- Ir₆Mg₅Zr [Cmmm]: r²SCAN width of the hyperbolic region 0.00 eV, mean ε2 over 800–2500 nm (interband only, no Drude term) 16
- Ta2Nb3 [Fmmm]: r²SCAN width of the hyperbolic region 0.00 eV, mean ε2 over 800–2500 nm (interband only, no Drude term) 13
- Y2Cu3AgAl4 [P-4m2]: r²SCAN width of the hyperbolic region 0.00 eV, mean ε2 over 800–2500 nm (interband only, no Drude term) 30
- Pt₅Si₃Sr₂ [Ibam]: r²SCAN width of the hyperbolic region 0.00 eV, mean ε2 over 800–2500 nm (interband only, no Drude term) 43
- Ca₂Ga₆Ir [C2/m]: r²SCAN width of the hyperbolic region 0.00 eV, mean ε2 over 800–2500 nm (interband only, no Drude term) 36
- IrYZn₁₁ [C2/m]: r²SCAN width of the hyperbolic region 0.00 eV, mean ε2 over 800–2500 nm (interband only, no Drude term) 53
- AlPd₃Si₄Sr₂ [P4̄m2]: r²SCAN width of the hyperbolic region 0.00 eV, mean ε2 over 800–2500 nm (interband only, no Drude term) 34
- HfPoS [P3m1]: r2SCAN+rVV10 width of the hyperbolic region 0.15 eV, mean ε2 over 800–2500 nm (interband only, no Drude term) 15
- RhV₁₁ [Immm]: r²SCAN width of the hyperbolic region 0.00 eV, mean ε2 over 800–2500 nm (interband only, no Drude term) 37
- Cu₂GaPd [P4/mmm]: r²SCAN width of the hyperbolic region 0.00 eV, mean ε2 over 800–2500 nm (interband only, no Drude term) 27
- Al₅NbNi₄ [P4/mmm]: r²SCAN width of the hyperbolic region 0.00 eV, mean ε2 over 800–2500 nm (interband only, no Drude term) 29
- C14 Laves phase LuOs₂: r²SCAN width of the hyperbolic region 0.00 eV, mean ε2 over 800–2500 nm (interband only, no Drude term) 49
- BaPdPtIn2 [P4/nmm]: r²SCAN width of the hyperbolic region 0.00 eV, mean ε2 over 800–2500 nm (interband only, no Drude term) 33
- AuBaCaPd [R3m]: r²SCAN width of the hyperbolic region 0.00 eV, mean ε2 over 800–2500 nm (interband only, no Drude term) 20
- Li2AgGe [R-3m]: r²SCAN width of the hyperbolic region 0.25 eV, mean ε2 over 800–2500 nm (interband only, no Drude term) 26
- BiGa₅ [Cmmm]: r²SCAN width of the hyperbolic region 0.00 eV, mean ε2 over 800–2500 nm (interband only, no Drude term) 76
- S₃Se₂SiY₆ [C2/m]: r²SCAN width of the hyperbolic region 0.00 eV, mean ε2 over 800–2500 nm (interband only, no Drude term) 15
- AlCeH₂Ir [P6₃/mmc]: r²SCAN width of the hyperbolic region 0.00 eV, mean ε2 over 800–2500 nm (interband only, no Drude term) 22
- BaGa₄Pd [Pmma]: r²SCAN width of the hyperbolic region 0.00 eV, mean ε2 over 800–2500 nm (interband only, no Drude term) 32
- C₂Sc₃Zn [P6₃/mmc]: r²SCAN width of the hyperbolic region 0.23 eV, mean ε2 over 800–2500 nm (interband only, no Drude term) 20
- CuGe₄Ni₂ [R3̄m]: r²SCAN width of the hyperbolic region 0.00 eV, mean ε2 over 800–2500 nm (interband only, no Drude term) 37
- AsPt₂ [C2/m]: r²SCAN width of the hyperbolic region 0.00 eV, mean ε2 over 800–2500 nm (interband only, no Drude term) 44
- Ge₄In₄Sr₃ [Immm]: r²SCAN width of the hyperbolic region 0.00 eV, mean ε2 over 800–2500 nm (interband only, no Drude term) 39
- Ni₃Pt₂Zn₄ [C2/m]: r²SCAN width of the hyperbolic region 0.00 eV, mean ε2 over 800–2500 nm (interband only, no Drude term) 40